Calculated properties

Compound; Symmetry; System; Functional; Remark; ¹⁷O A_iso [MHz]; Anisotropic ¹⁷O hyperfine coupling constant b (A∥ = a + 2b) [MHz]; CQ(¹⁷O) [MHz]; ∫(ρ↑ − ρ↓) dV over the atom's Voronoi cell [electrons]
HfO2; Pca21; C on O's site next to Ta on Hf's site, charge 0, spin 1/2, on the O site with 3 Hf at a mean 2.10 Å, about C1 symmetry, nucleus: O with 4 Hf at 2.13 to 2.25 Å, 2.83 Å from the atom with the most spin; PBEsol on HSE06 geometries; "this charge is never the stable one; the electron may be partly the host's own"; -8.78; -3.74; -1.21; 0.027